tetragonal barium dioxide, -1.2% biaxial strain in the (001) plane
functional: DFT-PBEsol
remark: doubtful
shortest Ba–neighbor distance in the first coordination shell: 2.658 Å